Computed values

r²SCAN+rVV10 run on ScAlCO [P63mc], gap: HSE06, wavelength: 589, thickness: 500 finished: calculated Kane energy of the transition across the least direct gap = 0.38 eV